Calculations on P at the S position (PS) (5-fold site) in ordered Sn0.25Ge0.75S0.5Te0.5 (space group #6) (1 of 8 replaced) with r2SCAN yield a cell length a of 6.150 Å, a unit cell dimension b of 4.011 Å, a cell parameter along the c axis of 8.794 Å, an average bond length at the dopant site (5 nearest neighbors) of 2.659 Å and a lattice volume change on a per-atom basis of -1.740 %.